DFT-PBEsol run on Pt5AgSi (P4/mmm), neutral H interstitial, 28-atom cell, from the pure elements finished: formation energy = -0.1 eV
rVV10 run on tetragonal BeSe (P4/nmm), neutral H interstitial, supercell of 64 atoms, under selenium-rich conditions finished: formation energy = 2.3 eV
PET-OMat-S (machine-learned potential) run on orthorhombic WV2Si6 (C222), neutral vanadium-on-Si antisite defect (10-fold site), 36-atom supercell, elemental reference states finished: formation energy = 1.2 eV
DFT-HSE06 run on tetragonal AlGa2Sc2 (P4/mbm), neutral Al-on-Sc antisite defect, 30-atom supercell, elemental reference states (remark: doubtful: it includes the strain energy of another functional's geometry) finished: formation energy = 2.1 eV